{"compound": "Fe7Al12", "space_group": "P-1", "system": "Al and Fe on each other's sites, charge: 0", "method": "DFT (r2SCAN)", "swap energy ΔE_swap for two nearby atoms [eV]": 0.31}
{"compound": "SrY2F8", "space_group": "C2/m", "system": "one strontium and one yttrium atom with their lattice sites swapped, charge: 0", "method": "DFT (r2SCAN)", "swap energy ΔE_swap for two nearby atoms [eV]": 1.33}
{"compound": "Hf2Mn3Fe", "space_group": "R-3m", "system": "one iron and one manganese atom with their lattice sites swapped, charge: 0", "method": "DFT (r2SCAN)", "swap energy ΔE_swap for two nearby atoms [eV]": 0.04}
{"compound": "spinel zinc gallate", "space_group": "Fd-3m", "system": "one gallium and one zinc atom with their lattice sites swapped, charge: 0", "method": "DFT (r2SCAN)", "swap energy ΔE_swap for two nearby atoms [eV]": 0.61}
{"compound": "MgHgS2", "space_group": "R3m", "system": "one mercury and one magnesium atom with their lattice sites swapped, charge: 0", "method": "DFT (r2SCAN)", "swap energy ΔE_swap for two nearby atoms [eV]": -0.05}
{"compound": "Ba2NdCu3O6", "space_group": "P4/mmm", "system": "one barium and one neodymium atom with their lattice sites swapped, charge: 0", "method": "DFT (r2SCAN)", "swap energy ΔE_swap for two nearby atoms [eV]": 1.36}
{"compound": "Nb3Al2N", "space_group": "P4_132", "system": "one aluminum and one niobium atom with their lattice sites swapped, charge: 0", "method": "DFT (r2SCAN)", "swap energy ΔE_swap for two nearby atoms [eV]": 2.39}
{"compound": "Sr5Sn2As6", "space_group": "Pbam", "system": "one arsenic and one tin atom with their lattice sites swapped, charge: 0", "method": "r²SCAN+rVV10", "swap energy ΔE_swap for two nearby atoms [eV]": 2.10}
{"compound": "BaPdGe3", "space_group": "I4mm", "system": "one germanium and one palladium atom with their lattice sites swapped, charge: 0", "method": "DFT (r2SCAN)", "swap energy ΔE_swap for two nearby atoms [eV]": 0.56}
{"compound": "Ti3ZnO", "space_group": "Cmcm", "system": "Ti and Zn on each other's sites, charge: 0", "method": "DFT (r2SCAN)", "swap energy ΔE_swap for two nearby atoms [eV]": 2.30}
{"compound": "CaTiN2", "space_group": "Pmmn", "system": "one calcium and one titanium atom with their lattice sites swapped, charge: 0", "method": "DFT (r2SCAN)", "swap energy ΔE_swap for two nearby atoms [eV]": 3.04}
{"compound": "Sr2MnO4", "space_group": "I4/mmm", "system": "Mn and Sr on each other's sites, charge: 0", "method": "r²SCAN+U", "swap energy ΔE_swap for two nearby atoms [eV]": 6.84}